Simulation summary

crystal & system & method & remark & result \\
\hline
gas-phase reaction Al(CH3CH(CH2)CH3)2F → Al(CH3CH(CH2)CH3)F + CH3CH(CH2)CH3 & - & a collision-limit estimate on ωB97M-V//PBE0-D3(BJ) with Lindemann falloff & not checked against measurements & upper bound on the rate constant as log10(k/s⁻¹), 300 °C, 100 Pa N2 -10.5 \\
gas-phase reaction CH3CH2CCH → CH2CCH + CH3 & - & PBE0-D3(BJ) & - & reaction enthalpy at 298 K 314.9 kJ mol⁻¹; entropy change on reaction at a temperature of 298 K and a pressure of 1 bar 160 J/(mol K) \\
clean (100) surface of TiN & WF6 adsorbed on a full inhibitor layer of butanethiol (bound by BuSH → C4H9S* + ½ H2; 5.6 per nm²), less one molecule per cell,, supercell area of 1.78 nm² & transition-state theory on optB88-vdW//r2SCAN+rVV10 & not checked against measurements; it binds more strongly between the inhibitors; the reference layer relaxed to a lower form; with estimated vibrations & Arrhenius activation energy of molecular desorption at 400 °C 0.54 eV; log10 of the rate coefficient for molecular desorption in s⁻¹ at 250 °C 10.3; log10 of the rate coefficient for molecular desorption in s⁻¹ at 400 °C 11.5; log10 of the rate coefficient for molecular desorption in s⁻¹ at 550 °C 12.2 \\
amorphous In-Ga-Zn oxide (In:Ga:Zn = 3:1:1) & O atom (bonded to 2 In, 1 Ga and 1 Zn at 2.05 to 2.12 Å), defect-free, quenched sample 3 & r2SCAN with semicore states & such values missed their lab check; a learned potential made the glass & ¹⁷O quadrupolar coupling constant C_Q 1.90 MHz \\
lanthanum-doped Hf0.5Zr0.5O2 in the polar Pca2_1 phase, La on 6.25% of cation sites with compensating V_O on 1.56% of O sites & (001) film, equibiaxial strain -3%, one SQS realization, cell contents Hf15Zr15La2O63 & DFT-PBEsol & not checked against measurements & unit-cell dimension a 5.113 Å; b lattice parameter 4.908 Å; unit-cell parameter c 5.218 Å \\
amorphous gallium zinc oxide with an atomic Ga:Zn ratio of 5:1 & O atom (neighbours Ga at 1.88 Å (which has 4 O), Ga at 1.92 Å (5 O), Zn at 1.93 Å (5 O); 2.4 Å from the defect) at interstitial H (charge -1; as H on metal; nearest metals Ga at 1.7 Å, Ga at 2.0 Å, Ga at 2.5 Å, Zn at 2.9 Å and Ga at 3.1 Å) & DFT-r2SCAN & not checked against measurements; a learned potential made the glass; usually not the lowest form at this charge; without the cell's charged background, about 0.2 eV higher per unit of positive charge; with the core hole its sign may differ & initial-state chemical shift of the O 1s binding energy from its mean in the defect-free film -0.78 eV; initial-state ΔBE(O 1s) vs. the same atom without the defect -0.73 eV \\
substitutional F on the O site in amorphous In-Ga-O (In:Ga = 2:1) & O site, d(O–Ga) = 1.87, 1.89 Å and d(O–In) = 2.41, 2.47 Å in the defect-free cell, E_F = E_CBM, chemical potentials from ½F2 and ½O2 & HSE06 (relaxed in HSE06) & a learned potential made the glass; not checked against measurements; one site in one model & formation energy in charge state +1 -0.26 eV; formation energy in charge state -1 0.59 eV \\
wz-GaN with a cation-site B concentration of 8.33% & zero external stress, random alloy modelled by one Ga44B4N48 SQS, no domain walls & DFT (LDA) & not checked against measurements & piezoelectric stress constant e33 0.69 C/m²; piezoelectric stress constant e31 -0.43 C/m²; piezoelectric stress constant e15 -0.29 C/m²; e31,eff of a substrate-clamped thin film -0.60 C/m² \\
AlClI2 on Al-terminated γ-TiAl(110) & - & RPBE//rev-vdW-DF2 & the same calculation in rev-vdW-DF2 missed its lab check & adsorption energy (negative values indicate binding) -1.30 eV; energy of formation from Al(s), HCl(g), HI(g) and H2(g) -4.04 eV \\
NH2/NH-terminated amorphous Si3N4 (4.3 NH2/nm², 4.3 NH/nm²) & tetraisopropoxohafnium adsorbed on a full inhibitor layer of acetic acid (bound by AcOH + NH2* → C2H3O2* + NH3; 4.3 per nm²), less one molecule per cell,, supercell area of 1.16 nm² & ωB97M-V//r2SCAN+rVV10 & not checked against measurements; crowded by its periodic images; one patch of a glass that a learned potential made; the slab has a lower form & E_ads of the molecule (negative = bound) -1.51 eV \\
[CoF2(H2O)4] + F⁻ = [CoF3(H2O)3]⁻ + H2O in water & - & PBE0-D3(BJ)/SMD//B3LYP-D4 with 12 explicit outer waters & the same calculation in ωB97M-V/SMD missed its lab check; the method's mean absolute error on like measurements is 2.2 log units & log10 K_assoc at T = 25 °C 1.5 \\
unmodified HfO2(001) in the monoclinic phase & ordered monolayer of the thiol C11H24S (R-SH → RS* + H*, R = undecyl, H* on a surface anion) & optB88-vdW on rev-vdW-DF2 geometries & not checked against measurements; a small difference, which magnifies errors; at one density or more, includes a rearrangement of the surface & ΔE per added molecule (2.53 → 3.79 molecules/nm², ΔE < 0 favorable) -2.8 eV \\